Calculated properties

With PBEsol, we obtain for Pt2Pd8Sn in C2/m a Debye temperature from elastic constants of 281.9 K.